We ran r2SCAN ΔSCF on r2SCAN+rVV10 geometries on a surface Si atom (bonded to 4 O, and to N of the adsorbate; 1.5 Å below the adsorbate-free surface's top heavy atom) beside intact adsorbed benzotriazole on dehydrated a-SiO2 (strained, exposed Si sites, 1.4 free OH nm⁻²) (surface coverage 0.69 nm⁻²) (remark: its lab check passed, but had no case like this; one small patch, and a learned potential made the glass; the surface is metastable, as it has a lower form) and found that its Si 2p3/2 core-level binding energy (CLBE, from the surface's pre-adsorption vacuum level, aligned to one measured peak) is 109.22 eV, its Si 2p3/2 CLS relative to the substrate component is 0.41 eV, its Si 2p3/2 BE shift from the substrate line (initial-state part only) is 0.76 eV and its final-state component of the Si 2p3/2 CLS (referenced to the substrate line) is -0.35 eV.
When the (2×1)-reconstructed Si(100) surface with each dimer atom capped by one F is calculated with PBEsol ΔSCF on r2SCAN+rVV10 geometries, the E_B(Si 2p3/2) (interior site ~6 Å deep, E_vac = 0, calibrated to one experimental line) is 105.63 eV.
We ran PBEsol ΔSCF on r2SCAN+rVV10 geometries on a Si atom (in C3H9Si; bonded to 3 C, and to N of the surface) of the adsorbed product of the step N-H* + SiMe3Cl → N-SiMe3* + HCl on β-Si3N4(0001) surface with 6.0 NH2 and 6.0 NH groups per nm² (surface coverage 0.67 nm⁻²) (remark: its lab check passed, but had no case like this; the product may have lower forms) and found that its Si 2p3/2 core-level binding energy (CLBE, from the surface's pre-adsorption vacuum level, aligned to one measured peak) is 104.57 eV and its Si 2p3/2 CLS relative to the substrate component is 0.01 eV.
We ran r2SCAN ΔSCF on r2SCAN+rVV10 geometries on a surface Si atom (bonded to 3 Co and Si, and to Si of the adsorbate; level with the adsorbate-free surface's top heavy atom) beside intact adsorbed SiF2 on bare CoSi2(111), ending in a Si-Co-Si trilayer (coverage 0.91 per nm²) (remark: its lab check passed, but had no case like this) and found that its Si 2p3/2 BE (vs. E_F, one-point calibration to experiment) is 98.76 eV, its Si 2p3/2 CLS relative to the substrate component is -0.63 eV, its Si 2p3/2 BE shift from the substrate line (initial-state part only) is -0.49 eV and its final-state component of the Si 2p3/2 CLS (referenced to the substrate line) is -0.14 eV.
We ran RPBE ΔSCF on r2SCAN+rVV10 geometries on a surface Si atom (bonded to 4 Ni and Si, and to Si of the adsorbate; 0.1 Å above the adsorbate-free surface's top heavy atom) beside reacted trisilylamine (split into H7NSi3 (on Ni and Si), H (on Si) and H (on Ni)) on clean (010)-oriented NiSi surface (Pnma convention, b shorter than a and c) (surface coverage 0.89 nm⁻²) (remark: its lab check passed, but had no case like this; the thin slab distorts; the surface is metastable, as it has a lower form; other products may be lower) and found that its Si 2p3/2 BE (vs. E_F, one-point calibration to experiment) is 99.21 eV and its Si 2p3/2 CLS relative to the substrate component is -0.47 eV.
When a Si atom (bonded to O and 3 C) of intact adsorbed SiMe3(OMe) on Ir(111) with one fcc-bound O atom per four top-layer Ir atoms (2×2 periodicity) (surface coverage 0.98 nm⁻²) is calculated with PBEsol ΔSCF on r2SCAN+rVV10 geometries (remark: its lab check passed, but had no case like this; a bond of the surface opens), the Si 2p3/2 BE (vs. E_F, one-point calibration to experiment) is 100.52 eV.